Sr2FeNbO6 (Fm-3m): theory against experiment

Band gap
- calculated, PBEsol+DMFT: 2.33 eV
- calculated, PBEsol: 0.00 eV
- calculated, WC: 0.00 eV
- calculated, HSE06: 3.50 eV
- calculated, HLE17: 1.05 eV
- calculated, LAK: 1.25 eV
- calculated, LDA: 0.00 eV
- calculated, r2SCAN: 0.86 eV
- calculated, r2SCAN+U: 2.59 eV
- experiment: 2.06 eV (cubic double perovskite)